{"formula": "adsorbed CH₂NH on Ru(0001)", "xc": "rev-vdW-DF2", "remark": "this method missed its lab check", "E_ads (negative if bound) [eV]": -1.95, "formation energy referenced to gas-phase CH₄, NH₃ and H₂ [eV]": 0.46}
{"formula": "Al(C2H5)Cp adsorbed on Al/Ir-terminated IrAl(110)", "xc": "rev-vdW-DF2", "remark": "this method missed its lab check", "formation energy (reference species: Al(s), CH₄(g), H₂(g)) [eV]": 3.98}
{"formula": "the gas-phase dissociation RuO2I⁺ → RuOI + O⁺", "xc": "ωB97M-V//ωB97X-D3(BJ)", "remark": "not checked against measurements; unsure, as CCSD(T) disagrees; a ground state's spin is unsure", "energy of dissociation at 0 K [eV]": 8.60}
{"formula": "amorphous HfO₂ surface with an OH density of 6.7 nm⁻²", "case": "reaction [C6H6N]* + HfI4 → I* + [C6H6N]HfI3 at a full inhibitor layer of aniline (bound by aniline + OH* → C6H6N* + H2O; 4.2 per nm²), 1.19 nm² surface unit cell, gas-phase pressure of 10 Pa", "xc": "transition-state theory on HSE06-D3(BJ)//r2SCAN+rVV10", "remark": "not checked against measurements; from a constrained structure, not a true saddle; one patch of a glass that a learned potential made; with estimated vibrations", "log10 of the net rate per site in s⁻¹ at 150 °C, ignoring competing reactions": -8.0, "log10 of the net rate per site in s⁻¹ at 250 °C, ignoring competing reactions": -6.9, "log10 of the net rate per site in s⁻¹ at 350 °C, ignoring competing reactions": -6.1}
{"formula": "scission of surface-bound CCCC into surface-bound CCC and a carbon adatom on Ir(211)", "xc": "rev-vdW-DF2", "C···C distance in the TS, breaking bond [angstrom]": 2.14, "ν‡ (magnitude of the imaginary frequency, fixed slab) [cm⁻¹]": 356, "net QTAIM charge on the adsorbate in the transition state [e]": -1.17, "change in forward activation energy on including zero-point energy [eV]": -0.03}
{"formula": "V_O in a-Ga-Zn-O (Ga:Zn = 1:5)", "case": "model 6 (150 atoms/cell)", "xc": "HSE06 (relaxed in HSE06) + transition-state theory with r2SCAN prefactors", "remark": "a learned potential made the glass; not checked against measurements; corrected for the glass's own relaxation", "diffusion activation energy of the defect (charge state +2, 100–400 °C) [eV]": 1.26, "log10 of the diffusion pre-exponential factor D_0 in cm²/s, charge state +2, 100 to 400 °C": -1.6}
{"formula": "Si0.5Ge0.5(100)-(2×1), with one H on each dimer atom", "case": "Hf atom (bonded to H and 4 Br) of intact adsorbed HfBr4, coverage 0.82 per nm²", "xc": "r2SCAN ΔSCF on r2SCAN+rVV10 geometries", "remark": "not checked against measurements; one random arrangement of the alloy; less sure for a transition metal in a compound", "initial-state contribution to the Hf 4f7/2 core-level shift relative to Hf bonded to 4 Br in gas-phase HfBr₄ [eV]": -0.36}
{"formula": "Si (elemental silicon)", "case": "interstitial Sn (Snᵢ) diffusion, path: the lowest for long-range travel, charge +2", "xc": "GGA-PBEsol", "remark": "the same calculation in r2SCAN missed its lab check", "activation volume for migration (positive when the barrier increases with pressure) [Å³]": -5.3, "∂E_m/∂ε_biax in the (001) plane, tensile strain positive [meV/%]": 37, "smallest signed change in migration barrier per unit tensile strain over all orientations, uniaxial stress along [110] [meV/%]": -2, "upper limit over orientations of the slope of hopping barrier versus tensile strain, uniaxial loading along [110] [meV/%]": 36}